* fluorine-on-oxygen substitutional defect in InGaZnO4 (amorphous, low density, 5.24 g/cm³), at an O position whose bonds measured 1.81 and 1.86 Å to Ga and 2.00 Å to Zn before the defect was introduced: HSE06 (relaxed in HSE06) (remark: a learned potential made the glass; not checked against measurements; one site in one model) energy of the oxygen vacancy filling reaction with half a molecule of F2 (defect charge 0 unfilled and +1 filled, Fermi level at the conduction band minimum, negative if favoured) -4.34 eV, energy of the oxygen vacancy filling reaction with half a molecule of F2 (defect charge +2 unfilled and +1 filled, Fermi level at the conduction band minimum, negative if favoured) -5.64 eV